First-principles data

According to SevenNet-0 (machine-learned potential), BaPdBiO6 (space group P312) has an average volume per atom of 17.0 A^3/atom.

According to r²SCAN, BaLu2O3 (space group P-3m1) has an average volume per atom of 15.4 A^3/atom.